DFT results

Cs2Bi2PaTe6 (space group C2/m) | r2SCAN+rVV10 | Bader partial charge averaged over Cs sites: 0.78 e | Bader partial charge averaged over Bi sites: 0.89 e | Bader partial charge averaged over Pa sites: 1.92 e | Bader partial charge averaged over Te sites: -0.88 e